Within r²SCAN, an O atom (bonded to 1 In and 2 Ga; 3.56 Å from the defect) at interstitial H (charge -1; as H on metal; nearest metals In at 1.8 Å, In at 2.8 Å, Zn at 3.1 Å, Ga at 3.1 Å and Zn at 3.3 Å) in a-InGaZnO4 cooled at a rate of 270 × 10¹² K/s (remark: such values missed their lab check; a learned potential made the glass; usually not the lowest form at this charge) is found to have a ¹⁷O C_Q of 4.95 MHz and a η (EFG) of 0.65.